the reaction Al(CH3CH(CH2)CH3)2(CH3)* → Al(CH3CH(CH2)CH3)2* + CH3* on Al-terminated γ-TiAl(110) by RPBE//rev-vdW-DF2 (remark: this method puts whole depositions too far uphill) => reaction energy (each species adsorbed separately) -0.32 eV
AlH(CH₃)₂Cl + Ti(CH₃)Cl₂ → Ti(CH₃)₂Cl₂ + AlH(CH₃)Cl reaction with all species adsorbed on Al-terminated Al₃Ti(110) by rev-vdW-DF2 (remark: this method puts whole depositions too far uphill) => reaction energy (each species adsorbed separately) -0.38 eV
the reaction AlHI2* → AlHI* + I* on Al/Ni-terminated NiAl(110) by optB88-vdW//rev-vdW-DF2 (remark: this method puts whole depositions too far uphill) => reaction energy (each species adsorbed separately) 0.01 eV
Si(100) 2×1 with both atoms of every dimer bearing one F, etch step (*Ge)SiF3 + *Ge-F → *Ge + *Ge + SiF4(g) (SiF4 leaving, with a neighbour's F; once the site has reacted with 2 F2; Ge in place of three of the site's Si neighbours), 1.18 nm² supercell by HSE06-D3(BJ)//r²SCAN+rVV10 with a ωB97M-V cluster correction (remark: r2SCAN+rVV10 missed its lab check on desorption) => reaction energy (to the separated products) 0.08 eV, desorption energy of the gaseous product 0.37 eV
reaction Al(Me-amd)(CH3)2* → Al(Me-amd)(CH3)* + CH3* on Co(0001), Me-amd: N,N'-dimethylacetamidinate by r²SCAN+rVV10//rev-vdW-DF2 (remark: this method puts whole depositions too far uphill) => reaction energy (each species adsorbed separately) -0.47 eV
amorphous Ta₂O₅ surface bearing 4.7 OH groups per nm², reaction O-H* + HfCp2Me2 → O-Hf(C5H5)2Me* + CH4 (HfCp2Me2 = bis(cyclopentadienyl)dimethylhafnium), surface cell area 1.27 nm² by rev-vdW-DF2//r²SCAN+rVV10 (remark: not checked against measurements; one patch of a glass that a learned potential made; the slab has a lower form) => reaction energy (from the separated reactants to the adsorbed products) -2.95 eV, reaction energy (from the separated reactants to the separated products) -2.75 eV, desorption energy of the gaseous product 0.20 eV
clean W(110) surface, reaction MoO2Cl2 → MoOCl2* + O* at a full inhibitor layer of acetic acid (bound by AcOH → C2H3O2* + ½ H2; 7.4 per nm²), surface cell area 1.48 nm² by rev-vdW-DF2//r²SCAN+rVV10 (remark: not checked against measurements; the inhibitors move aside, over an unknown barrier) => reaction energy (from the separated reactants to the adsorbed products) 0.97 eV
the reaction Mo(NH2)F3* → MoF3* + NH2* on Mo/N-terminated β-Mo2N(001) by r²SCAN+rVV10//rev-vdW-DF2 (remark: this method puts whole depositions too far uphill; may include the slab's own magnetism) => reaction energy (each species adsorbed separately) 0.95 eV
SiH₂I* dissociation into SiHI* and H* on the Si-terminated C49-TiSi₂(021) surface (a < c < b) by r²SCAN+rVV10//rev-vdW-DF2 (remark: not checked against measurements) => reaction energy (each species adsorbed separately) -0.32 eV
clean Mo(110) surface, reaction [C4H9S]* + Mo(MeCp)(CO)2(NO) → [C4H9S]Mo(MeCp)(CO)(NO)* + CO (Mo(MeCp)(CO)2(NO) = dicarbonyl(methylcyclopentadienyl)(nitrosyl)molybdenum) at a full inhibitor layer of butanethiol (bound by BuSH → C4H9S* + ½ H2; 5.9 per nm²), less one molecule per cell,, surface cell area 1.54 nm² by optB88-vdW//r²SCAN+rVV10 (remark: not checked against measurements; other bonds change too) => reaction energy (from the separated reactants to the adsorbed products) -2.14 eV, reaction energy (from the separated reactants to the separated products) 0.83 eV
the reaction CH3Cl* → CH3* + Cl* on Ru(0001) by RPBE//rev-vdW-DF2 (remark: not checked against measurements) => reaction energy (each species adsorbed separately) -1.55 eV
amorphous MgSiO3, reaction Mg-O + HF → Mg-F + H-O of one molecule with one Mg-O bond, at one 2.02 Å bond picked for a low product, with the attacked Mg bonded to 5 O, and the leaving O to 1 Si and 2 Mg at angles of 91° and 137° to the bond by r²SCAN on r²SCAN+rVV10 geometries (remark: the same calculation in r2SCAN+rVV10 missed its lab check on reaction energies; a learned potential made the glass; other bonds change too; the search is unsure in glasses with a metal; counted from a lower form of the glass) => reaction energy (from the free gas and the empty glass, negative if favourable) -1.60 eV
the reaction CH3CHCHC* → CH3CCHC* + H* on Ni(111) by optB88-vdW//rev-vdW-DF2 (remark: not checked against measurements) => reaction energy (each species adsorbed separately) 0.10 eV
SiH₃N(CH₃)₂(ads) → N(CH₃)₂(ads) + SiH₃(ads) on CoSi₂(111) with Si termination by optB88-vdW//rev-vdW-DF2 (remark: not checked against measurements) => reaction energy (each species adsorbed separately) -0.43 eV
Si0.5Ge0.5(100)-(2×1), with one F on each dimer atom, etch step F(g) → F (on its neighbour Ge), with none of the surface's bonds parted (the first reaction of F• near the Ge-Ge back bond of (*Ge)GeF3; once the site has reacted with 2 F2), 1.22 nm² cell by r²SCAN+rVV10 (remark: not checked against measurements; its electronic state is in doubt; one random arrangement of the alloy; the product is barely a minimum) => reaction energy (from the separated reactants to the product) -2.79 eV
OH-terminated α-cristobalite SiO₂(101), 4.9 single SiOH/nm², reaction O-Zr(C5H5)(NMe2)2* → O-ZrH(C5H5)(NMe2)* + MeN=CH2 (β-hydride elimination; following O-H* + ZrCp(NMe2)3 → O-Zr(C5H5)(NMe2)2* + HNMe2; the grafted Zr is bonded to one O of the surface), 1.63 nm² supercell by ωB97M-V//r²SCAN+rVV10 with a CCSD(T) cluster correction (remark: not checked against measurements) => reaction energy (to the separated products) 2.33 eV, reaction energy (to the adsorbed products, before desorption) 1.67 eV, desorption energy of the gaseous product 0.65 eV
dissociation of IrO(Me-amd)* into Ir(Me-amd)* and O* on the Ir(111) surface, Me-amd: N,N'-dimethylacetamidinate by r²SCAN+rVV10//rev-vdW-DF2 (remark: this method puts whole depositions too far uphill) => reaction energy (each species adsorbed separately) 0.34 eV
amorphous Al₂SiO₅ network, reaction Si-O + H2O → Si-OH + H-O of one molecule with one Si-O bond, site selected as typical, Si–O distance 1.6 Å, first shell of 4 O for the attacked Si and 2 Si for the leaving O, Si–O–Si = 137° by PBE0-D3(BJ) on r²SCAN+rVV10 geometries (remark: the same calculation in r2SCAN+rVV10 missed its lab check on reaction energies; a learned potential made the glass; other bonds change too; the search is unsure in glasses with a metal; the attacked bond doesn't fully break) => reaction energy (from the free gas and the empty glass, negative if favourable) 0.83 eV
bare TiN(100) slab, reaction [C6H6N]* + Ru(C6H6)(chd) → [C6H6N]Ru(C6H6)* + chd (Ru(C6H6)(chd) = (benzene)(1,3-cyclohexadiene)ruthenium) at a full inhibitor layer of aniline (bound by aniline → C6H6N* + ½ H2; 4.5 per nm²), less one molecule per cell,, surface cell area 1.78 nm² by optB88-vdW//r²SCAN+rVV10 (remark: not checked against measurements; a spectator ligand has slipped on or left its metal; the separated products may be too high) => reaction energy (from the separated reactants to the separated products) 1.06 eV
reaction W((CH3)3CN)(N(CH3)2)2* → W(N(CH3)2)2* + (CH3)3CN* on Si-terminated tetragonal WSi2(112) by optB88-vdW//rev-vdW-DF2 (remark: this method puts whole depositions too far uphill) => reaction energy (each species adsorbed separately) -0.27 eV
the reaction Co(CH3CH(CH3)NCHCNCH(CH3)CH3)* → Co* + CH3CH(CH3)NCHCNCH(CH3)CH3* on Co/Si-terminated CoSi(100) by r²SCAN+rVV10//rev-vdW-DF2 (remark: this method puts whole depositions too far uphill; the energy of spin polarization is rev-vdW-DF2's; the slab's lower magnetic state isn't used) => reaction energy (each species adsorbed separately) 0.74 eV
surface step CH₃C(N)NC(CH₂)CHO* + O* → CH₃C(N)NC(CH₂)CO* + OH* on the (111) face of copper by rev-vdW-DF2 (remark: not checked against measurements) => reaction energy (each species adsorbed separately) -0.05 eV
dissociation of adsorbed CFO into adsorbed CO and F on Rh(111) by optB88-vdW//rev-vdW-DF2 (remark: not checked against measurements) => reaction energy (each species adsorbed separately) -0.80 eV
fragmentation of adsorbed SiClCH₃ into CH₃ and SiCl adspecies on Si-terminated t-MoSi₂(112) by r²SCAN+rVV10//rev-vdW-DF2 (remark: not checked against measurements; the surface itself rearranges) => reaction energy (each species adsorbed separately) -0.16 eV